Formula	Symmetry	System	Functional	Remark	Result
CrIr3	#59	-	DFT (PBEsol)	-	density of states within about 0.4 eV of the Fermi level 0.857 states/eV per atom
Na5Cl4Br	C2/m	(110) surface, 3.8 Å film	SevenNet-l3i5 (machine-learned potential)	-	surface energy 0.3 J/m2
Au3Ag2In	#10	(001) face, 6.4 Å slab	TM	doubtful: it includes the strain energy of another functional's geometry	surface energy 1.1 J/m2
Mg2Au4CuSn	R-3m	(10-10) surface, 6.6 Å film	vdW-DF2	doubtful	density of states within about 0.2 eV of the Fermi level 0.378 states/eV per atom